r2SCAN+rVV10 predicts that LiMgBr3 (No. 12) has an enthalpy of formation of -1.69 eV per atom.
r²SCAN predicts that KYC8O8 (P4/mcc) has an enthalpy of formation of -1.18 eV per atom.
r²SCAN predicts that Hf2Ag3 (No. 129) has an enthalpy of formation of -0.04 eV per atom.
r²SCAN predicts that Ba3Pd4Ge2 (No. 12) has an enthalpy of formation of -0.67 eV per atom.
r2SCAN+rVV10 predicts that Pb2PoI2 (No. 166) has an enthalpy of formation of -0.56 eV per atom.
r²SCAN gives Y3Hf3Rh9Si2 (No. 189) an enthalpy of formation of -1.03 eV per atom.
r²SCAN gives Pd20Ag3P6 (Fm-3m) an enthalpy of formation of -0.45 eV per atom.
r²SCAN gives Ba3CuTa2O9 (No. 12) an enthalpy of formation of -2.96 eV per atom.
r2SCAN+rVV10 gives K2ZrTeSe2 (No. 63) an enthalpy of formation of -1.46 eV per atom.
r²SCAN predicts that Sc5TaCo6 (No. 71) has an enthalpy of formation of -0.31 eV per atom.
r²SCAN predicts that Nb14WSb (No. 65) has an enthalpy of formation of -0.05 eV per atom.
r²SCAN gives Y2RhIrSi2 (No. 26) an enthalpy of formation of -1.13 eV per atom.
r²SCAN gives ordered MgIn0.5Ga4.5 (No. 123) an enthalpy of formation of 0.02 eV per atom.
r²SCAN predicts that Dy4RhCd (No. 216) has an enthalpy of formation of -0.55 eV per atom.
r²SCAN predicts that Zr5Zn4Al (No. 123) has an enthalpy of formation of -0.33 eV per atom.
r²SCAN gives La10ZnSi5 (No. 42) an enthalpy of formation of -0.60 eV per atom.
r2SCAN+rVV10 gives AsSe5 (No. 8) an enthalpy of formation of 0.03 eV per atom.
r2SCAN+rVV10 predicts that C10H12Br4CoN2 (No. 2) has an enthalpy of formation of -0.19 eV per atom.
r²SCAN gives CaSc3Fe (No. 221) an enthalpy of formation of 0.13 eV per atom.
r²SCAN gives TaZn (No. 67) an enthalpy of formation of -0.03 eV per atom.
r2SCAN+rVV10 gives NaSb2 (C2/m) an enthalpy of formation of -0.28 eV per atom.
r²SCAN predicts that Na4PdGeO6 (No. 5) has an enthalpy of formation of -1.58 eV per atom.
r2SCAN+rVV10 predicts that Ag5AsSe4 (No. 1) has an enthalpy of formation of -0.10 eV per atom.
r²SCAN predicts that La3O2F5 (No. 62) has an enthalpy of formation of -4.28 eV per atom.